DFT results

compound & symmetry & system & method & remark & result \\
\hline
Cr$_2$InMo$_3$V$_6$ & Immm & - & DFT-HSE06 & - & N(E) within ~0.4 eV of E$_F$ 0.548 states/eV per atom; enthalpy of mixing ΔH$_{mix}$ from the Immm end members V$_6$Cr$_5$In and V$_6$Mo$_5$In 20.38 meV/atom \\
YRh6Si4 & P-6m2 & - & optB88-vdW & - & N(E) within ~0.4 eV of E$_F$ 0.374 states/eV per atom \\
InGaAsSb & P4mm & - & DFT-PBEsol & - & N(E) within ~0.4 eV of E$_F$ 0.396 states/eV per atom \\
S$_2$Se$_6$TaW$_3$ & P-6m2 & - & r²SCAN+D3(BJ) & - & N(E) within ~0.4 eV of E$_F$ 0.170 states/eV per atom \\
Fe$_3$LiO$_{12}$Sr$_4$ & Im-3m & - & OFR2 & - & N(E) within ~0.4 eV of E$_F$ 0.324 states/eV per atom; maximum site-projected spin moment 2.403 μ_B \\
B2 CoGa & Pm-3m & Fe substituting for Co, 1 in 16 & OFR2 & - & N(E) within ~0.4 eV of E$_F$ 0.554 states/eV per atom \\
AuCo$_3$N & Pm-3m & Ga$_{Au}$ defect, 1-in-8 replacement & WC & - & N(E) within ~0.4 eV of E$_F$ 1.079 states/eV per atom; near-E$_F$ spin polarization -58.31 %; total magnetic moment per cell 30.01 μ_B; maximum site-projected spin moment 1.269 μ_B \\
Co$_2$NiW & P4/mmm & Ag$_{Ni}$ defect, 1-in-8 replacement & DFT-r2SCAN & doubtful: the average over energy may be far from the value at the Fermi level itself, and can even change the other way & N(E) within ~0.4 eV of E$_F$ 0.877 states/eV per atom \\
Zr11TiPdIn3 & P4mm & - & DFT-HSE06 & - & N(E) within ~0.4 eV of E$_F$ 0.827 states/eV per atom \\
VMo3Ge8 & Immm & - & DFT-PBEsol & - & N(E) within ~0.4 eV of E$_F$ 0.341 states/eV per atom; enthalpy of mixing ΔH$_{mix}$ from the I4/mmm end members MoGe$_2$ and VGe$_2$ -0.658 meV/atom \\
hexagonal zirconium monophosphide & - & Sb$_{P}$ defect (site 1 of 2), 1-in-16 replacement & TM & - & N(E) within ~0.4 eV of E$_F$ 0.339 states/eV per atom \\
MnFeSi & P-62m & Al substituting for Fe, 16.7% Al & DFT-HSE06 & - & N(E) within ~0.4 eV of E$_F$ 0.246 states/eV per atom; near-E$_F$ spin polarization -12.54 %; total magnetic moment per cell 28.23 μ_B; maximum site-projected spin moment 3.496 μ_B \\
Co$_2$FePt & P4/mmm & - & vdW-DF-cx & - & N(E) within ~0.4 eV of E$_F$ 1.101 states/eV per atom; near-E$_F$ spin polarization -34.07 %; maximum site-projected spin moment 2.756 μ_B \\
C$_5$NbTa$_3$V & R3m & Mo$_{Ta}$ defect (site 3 of 3), doped with 16.7% molybdenum & r²SCAN-L & - & N(E) within ~0.4 eV of E$_F$ 0.423 states/eV per atom \\
CuMgSb & Cmc2$_1$ & Bi$_{Sb}$ defect, 1-in-8 replacement & r²SCAN+SOC & - & N(E) within ~0.4 eV of E$_F$ 0.126 states/eV per atom \\
AlCu$_5$P & P4/mmm & As$_{P}$ defect, 1-in-4 replacement & DFT-PBEsol & - & N(E) within ~0.4 eV of E$_F$ 0.303 states/eV per atom \\